DFT results

lanthanum copper sulfide (LaCuS2) (P21/c) by DFT (r2SCAN) → La RMS displacement per axis at 0 K 0.036 angstrom, Cu RMS displacement per axis at 0 K 0.055 angstrom, S RMS displacement per axis at 0 K 0.051 angstrom
BaSb (P-6m2) by r²SCAN+rVV10 and r²SCAN → mean polar LO phonon energy 15 meV